Computed values

* O6SnSr2Zr [I4/m, #87], N_O (6-fold site), 16.7% N: mBJ net spin magnetization integrated over the cell 1 μB, max. atomic spin moment m_s 0.693 μB
* spinel MgO4Rh2, Au_Mg, 1 in 8: B3LYP (remark: doubtful) net spin magnetization integrated over the cell 1 μB
* As2In3Sb [P3m1, #156], V_As (q = 0) (site 2 of 4), 36-atom cell: DFT (PBEsol) (remark: doubtful) net spin magnetization integrated over the cell 0.351 μB, max. atomic spin moment m_s 0.032 μB
* N2SZr2 [P6_3/mmc, #194], As_S, 25% As: DFT (PBEsol) (remark: doubtful) net spin magnetization integrated over the cell 0.101 μB, max. atomic spin moment m_s 0.049 μB
* zinc-blende GaP [F-43m], neutral Ga vacancy, 32-atom cell: PBEsol+D3 (remark: doubtful: the moment doesn't fit the electron count, so bands are partly filled on this k-mesh) net spin magnetization integrated over the cell 1.889 μB, max. atomic spin moment m_s 0.129 μB
* SnSiO4 [P-421m], neutral Sn vacancy, 24-atom cell: RPBE net spin magnetization integrated over the cell 3.952 μB, max. atomic spin moment m_s 0.333 μB
* Bi2GeTe4, As_Te (next to 3 Bi) in a sheet, 1 in 16: DFT (PBE) (remark: doubtful) net spin magnetization integrated over the cell 0.307 μB, max. atomic spin moment m_s 0.022 μB
* O6SnSr2Ti [I4/m, #87], Ga_Sn, 1 in 4: DFT (PBE) (remark: doubtful) net spin magnetization integrated over the cell 0.451 μB, max. atomic spin moment m_s 0.039 μB
* Si9Ge3N16 [P1], neutral N vacancy (site 7 of 16), 28-atom cell: revTPSS net spin magnetization integrated over the cell 1 μB, max. atomic spin moment m_s 0.244 μB
* Cl2Pb, Te_Cl in a sheet, 7.14% Te: RPBE net spin magnetization integrated over the cell 1 μB, max. atomic spin moment m_s 0.633 μB
* Bi2MnSe4 [P-1, #2], Bi_Mn (q = 0) (site 1 of 2), 28-atom cell: r2SCAN meta-GGA (remark: not the ground state; doubtful: the moment doesn't fit the electron count, so bands are partly filled on this k-mesh) net spin magnetization integrated over the cell 14.76 μB, max. atomic spin moment m_s 4.281 μB
* willemite-II N4Si3, V_N (q = 0), 28-atom cell: DFT (PBE) net spin magnetization integrated over the cell 1 μB, max. atomic spin moment m_s 0.100 μB
* W3MoO12 [P4], Nb substituting for W (site 1 of 3), 1 in 6: DFT (PBE) (remark: doubtful) net spin magnetization integrated over the cell 0.000 μB, max. atomic spin moment m_s 0.000 μB
* F6O4PbZr3 [Fm-3m, #225], V_F (q = 0), 28-atom cell: DFT (PBEsol) (remark: doubtful) net spin magnetization integrated over the cell 0.066 μB, max. atomic spin moment m_s 0.008 μB
* Na3AlP2 [C2/c], Si substituting for P, 1 in 8: DFT (PBEsol) net spin magnetization integrated over the cell 1 μB, max. atomic spin moment m_s 0.165 μB
* ordered Sr0.6Ca0.4O [C2/m, #12], V_O (q = 0) (next to 1 Ca and 5 Sr), 30-atom cell: DFT-LDA net spin magnetization integrated over the cell 0.046 μB, max. atomic spin moment m_s 0.002 μB